With transition-state theory on rev-vdW-DF2//r2SCAN+rVV10, we obtain for the reaction O-H* + BuCCH → O-(BuCCH·H)* (BuCCH = 1-hexyne) on methylated a-SiO2 representing SiOCH, with surface densities of 2.8 nm⁻² for Si-CH3 and 1.4 nm⁻² for OH (cell footprint 1.45 nm², gas pressure set to 10 Pa) (remark: this method missed its lab check on sticking probabilities; one patch of a glass that a learned potential made; the slab may have a lower form) a Arrhenius activation energy of the reaction from the adsorbed state (250 °C) of 1.78 eV, a log10 of the rate constant of the reaction from the adsorbed state in s⁻¹ (250 °C) of -5.2, a log10 of the reverse rate constant in s⁻¹ (250 °C) of -12.5 and a log10 of the reaction probability per collision (250 °C) of -16.4.
Calculations on a C atom (in CH3Al; bonded to 3 H and Al) of reacted AlHMe2 (split into CH3Al (on Ir and O), H (on Ir) and CH3 (on O)) on O-covered Ir(111) (0.25 ML, fcc sites, 2×2) (coverage 0.98 × 10¹⁴ cm⁻²) with RPBE ΔSCF on r2SCAN+rVV10 geometries (remark: not checked against measurements; other products may be lower) yield a core-level C 1s binding-energy shift (relative to C bonded to 3 H and Al in gaseous AlHMe2, after adding the adsorbate-free surface's work function) of -1.00 eV.